Calculated properties

## zinc-blende AlN, ε_biax = +2.25% in the (111) plane
DFT-PBEsol results
energy relative to the unstrained cell: 15.37 meV/atom
mean in-plane stress, positive in tension: 10.19 GPa